First-principles data

According to HSE06, the (11-20) Sc2TeSe surface in P-6m2, #187 (7.7 Å thick film) has a workfunction of 3.26 eV.

At the HSE06 level, the (100) PdPt2Ti2 surface in P4/mbm, #127 (7.3 Å thick film) shows a workfunction of 4.41 eV.

At the rev-vdW-DF2 level, the (11-20) GaZnBa surface in P63/mmc, #194 (10.9 Å thick film) shows a workfunction of 3.05 eV.

At the r2SCAN level, the (10-10) surface of Ti5In in P-62m (13.1 Å film) shows a workfunction of 3.07 eV.

According to HSE06+D3(BJ), a 2D sheet of NbSeTe in R3m, #160 (2-layer) (remark: doubtful) has a workfunction of 5.50 eV.

At the WC level, the (100) surface of IrPdGe in P4/nmm (9.6 Å film) shows a workfunction of 5.05 eV.

According to HSE06, the (100) BiSnIn surface in I4mm, #107 (7.2 Å thick film) has a workfunction of 3.82 eV.

According to PBEsol, the (100) Ni2UP2 surface in I4/mmm, #139 (3.7 Å thick film) has a workfunction of 4.64 eV.